Computed values

Crystal, Space group, Functional, ΔHf [eV atom⁻¹]
Cs2SrP2O7, C2/c, r²SCAN, -2.7
Br5Cl3TaTl, P1, r2SCAN+rVV10, -1.0